| Crystal | Space group | System | Theory | Remark | Result |
|---|---|---|---|---|---|
| Mo$_9$Ti$_2$Hf | #71 | - | PET-MAD-S 1.6 (machine-learned potential) | - | polycrystalline transverse sound velocity 2.905 km/s; elastic Debye temperature θ$_D$ 382.0 K |
| Sn$_2$Ni$_2$ScLa | #164 | - | r²SCAN | - | cell parameter a 4.444 Å; c 7.345 Å; ρ 7.120 g/cm3; average distance from each atom to its closest neighbor 2.753 Å; minimum interatomic distance 2.584 Å |
| Ti$_3$Co$_2$Ge$_4$ | #12 | - | r²SCAN+rVV10 | doubtful: it includes the strain energy of another functional's geometry | enthalpy of formation -0.46 eV per atom |
| InRh$_2$Zr$_2$(100) | #127 | 7.5 Å film | HSE06 | doubtful: it includes the strain energy of another functional's geometry | surface energy γ 1.78 J/m² |
| NiPdLaGe$_2$(100) | #129 | 8.4 Å film | r²SCAN | - | theoretical band gap 0.00 eV |
| Cu$_4$AuLa | #216 | Cu$_{Au}^{×}$ defect, 24-atom cell, from the pure elements | LDA | doubtful: it includes the strain energy of another functional's geometry | E$_{form}$ 1.23 eV |
| MoTi(010) | #59 | 6.7 Å film | r²SCAN | - | average distance from each atom to its closest neighbor 2.615 Å; separation of the film's two opposite outermost atomic planes 4.455 Å; minimum interatomic distance 2.544 Å |
| CoIrGe$_4$(101) | #123 | 13.3 Å film | r²SCAN+rVV10 | - | electron work function 4.84 eV |
| Pd$_3$Co$_2$(10-11) | #166 | 4.6 Å film | r²SCAN | - | magnetization M 1.01 μ_B/atom |
| ZrTiAg | - | (100) film, about 9 Å thick, with Cu for the outermost Ag | HSE06 | doubtful | electron work function 3.53 eV |
| FePtCu2 | P4mm | (110) surface, 9.5 Å film | MACE-MPA-0 (machine-learned potential) | - | surface energy γ 1.68 J/m² |
| NiPd$_6$Ti | #123 | V$_{Pd}^{×}$ defect (site 2 of 2), 32-atom cell, from the pure elements | r²SCAN | doubtful | E$_{form}$ 0.91 eV |
| AlB2-type Ga$_2$Ba | - | V$_{Ba}^{×}$ defect, 24-atom cell, Ba-rich | OFR2 | doubtful: it includes the strain energy of another functional's geometry | E$_{form}$ 3.30 eV |
| RuLa$_5$Te$_4$(001) | #87 | 12.8 Å film | r²SCAN | - | electron work function 3.20 eV |
| CuGeO$_3$ | #12 | ultrathin sheet, 1 layer | r²SCAN+D3(BJ) | not the ground state | maximum local spin moment 0.689 Bohr magnetons |
| Ni$_3$Ge$_4$ | #12 | - | PBEsol | - | lowest q = 0 optical phonon frequency ν$_{opt}$ (minus sign if imaginary) 115.0 cm-1 |
| Ni$_5$Rh$_4$Fe$_4$ | #2 | Ni$_{Rh}^{×}$ defect, 26-atom cell | r²SCAN | - | average nearest-neighbor outward relaxation at the defect site -0.030 Å; largest host-atom relaxation distance 0.048 Å |
| RuPdGa2 | Fm-3m | - | r²SCAN+SOC | - | electronic density of states near the Fermi level (within about 0.2 eV) 0.396 states/eV per atom; average electron speed at the Fermi level 5.099 10⁵ m/s |
| β-TiAl$_2$O$_5$ | - | Se$_{O}$ defect (next to 2 Al and 1 Ti), 1 in 30 | r²SCAN | - | theoretical max. energy gap near E$_F$ 2.404 eV; theoretical E$_{gap}$ (HOMO-LUMO) 2.404 eV |
| InZnLa | #186 | Sn$_{In}$ defect, 1 in 8 | optB88-vdW | doubtful: it includes the strain energy of another functional's geometry | substitution energy E$_{sub}$ -0.36 eV |
| ZnNi$_3$Sc$_2$ | #194 | - | HSE06 | doubtful: it includes the strain energy of another functional's geometry | enthalpy of formation -0.45 eV per atom |
| In2AsPS2 | Pm | - | r²SCAN | - | electronic density of states near the Fermi level (within about 0.4 eV) 0.109 states/eV per atom; energy of mixing ΔE$_{mix}$ (reference states: InAsS and InPS, both in space group P21/m) 1.000 meV atom⁻¹ |
| Zn$_4$HgTe$_5$(100) | #44 | 8.7 Å film | HSE03 | - | theoretical band gap 2.12 eV |
| stannite SnZnCu$_2$S$_4$ | - | Mn$_{Sn}$ defect, 1 in 4 | EV93 | - | net spin magnetization integrated over the cell 3.024 Bohr magnetons; maximum local spin moment 3.780 Bohr magnetons |
| CaBaB$_4$F$_{16}$ | #12 | - | rev-vdW-DF2 | - | mean atomic volume 11.9 Å^3/atom |
| Sc3MnS6 | R3 | Ti substituting for Sc (site 1 of 3), 1 in 9 | MACE-MPA-0 (machine-learned potential) | - | substitution energy E$_{sub}$ 1.10 eV |
| 9R-RuBaO$_3$ | - | - | AM05 | - | electronic density of states near the Fermi level (within about 0.4 eV) 0.601 states/eV per atom |
| Ca$_2$AsH(100) | #129 | 8.7 Å film | HSE06 | - | theoretical lowest direct bandgap 2.104 eV |
| Hf2NbC3 | I4/mmm | (001) surface, 13.6 Å film | HSE06 | - | electronic density of states near the Fermi level (within about 0.2 eV) 0.138 states/eV per atom |
| ZnAu$_2$PtSc$_4$ | #166 | - | PBEsol | - | mean atomic volume 18.3 Å^3/atom |
| Ni$_4$Ru$_4$WMo | #38 | - | optB88-vdW | - | electronic density of states near the Fermi level (within about 0.4 eV) 1.300 states/eV per atom; energy of mixing ΔE$_{mix}$ (reference states: MoRu$_2$Ni$_2$ and WRu$_2$Ni$_2$, both in space group I4mm) -1.077 meV atom⁻¹ |
| V5Se4 | I4/m | Lu substituting for V (12-fold site), 1 in 15 | r²SCAN+SOC | - | electronic density of states near the Fermi level (within about 0.4 eV) 0.721 states/eV per atom |